Computed values

HSE06-D3(BJ)//r²SCAN+rVV10 predicts that the etch step (*O)2Si(OH)2 + COF2(g) → (*O)2SiF(OH) + COF(OH)(g) (COF2 replacing OH) on SiO<sub>2</sub>(0001) (α-quartz) with a surface hydroxyl density of 9.7 nm⁻² in the form of geminal silanols (1.44 nm² surface cell) (remark: r2SCAN+rVV10 missed its lab check on barriers) has an activation barrier (from the adsorbed state) of 1.18 eV, a transition-state energy (relative to the separated reactants) of 0.93 eV, a reverse barrier (from the adsorbed products) of 2.16 eV and an overall barrier (largest rise from any state to a later one, desorption included) of 1.18 eV.